Simulation summary

- ScGaAlN3 (space group Imm2), -3% biaxial strain in the (001) plane, other dimensions held: r²SCAN calculated band gap 1.90 eV
- HfTiN2S (space group I4mm), -0.5% biaxial strain in the (001) plane: PET-OMAD-S (machine-learned potential) (remark: without LO-TO splitting) highest Γ-point phonon frequency 668 1/cm